Simulation summary

LaLu2Si6N11 (P4bm), (101) surface | r2SCAN (remark: perhaps lowered by a distortion) | surface energy 2.08 J/m²
MgInSbSe (Pmn21), (010) surface | r2SCAN+rVV10 | surface energy 0.47 J/m²
AsKSnTe(100) surface (P4/mbm, No. 127) | r2SCAN+rVV10 | surface energy 0.34 J/m²
InAl2BiSb2 (Imm2), (100) surface | r2SCAN+rVV10 | surface energy 0.62 J/m²